compound, symmetry, case, theory, remark, result
tetragonal GeSi2N4, "I-42d, no. 122", "selenium substitutional on nitrogen, 1 in 16", PBE+D3(BJ), -, calculated maximum bandgap in the neighbourhood of the Fermi energy 0.828 eV; calculated highest occupied to lowest unoccupied eigenvalue gap 0.000 eV
tetragonal Ge, "I4/mmm, no. 139", "(110) face, 12.2 Å film, hydrogen-capped", AM05, -, electron affinity (EA) 3.42 eV
hexagonal Mo2SSe3, "P-6m2, no. 187", "antimony substitutional on molybdenum (site 1 of 3), 1 in 12", r2SCAN+rVV10, doubtful: it includes the strain energy of another functional's geometry, substitutional energy 4.71 eV
hexagonal WZrN2, "P-6m2, no. 187", -, BLYP, doubtful: it includes the strain energy of another functional's geometry, enthalpy of formation -0.74 eV atom⁻¹
tetragonal ZrMgLi2O4, "I-4m2, no. 119", "(100) face, 6.3 Å film", PBEsol, -, surface energy per unit area 1.02 J m-2
RuCoAl, I4mm, "(100) surface, 7.1 Å film", PBEsol, -, mean nearest-neighbour (NN) spacing 2.443 Å; slab thickness between the outermost nuclei 5.773 Å; shortest interatomic distance 2.359 Å
trigonal ZnCdSe2, "P3m1, no. 156", "(11-20) face, 6.2 Å film", PBEsol, -, mean nearest-neighbour (NN) spacing 2.451 Å; slab thickness between the outermost nuclei 4.630 Å; shortest interatomic distance 2.373 Å
cubic GaAl3P4, "P-43m, no. 215", "germanium substitutional on gallium, 1 in 4", HSE06, doubtful, net spin magnetisation per cell 0.250 Bohr magnetons; maximum site-projected spin moment 0.005 Bohr magnetons